First-principles data

Formula	Symmetry	Method	Remark	net magnetic moment μ [μ_B/atom]
rhombohedral Cr5Ba6SiO16	R3	r2SCAN	the magnetic order is undecided	0.00
tetragonal CrTlF3	I4/mcm	r²SCAN+U	-	0.00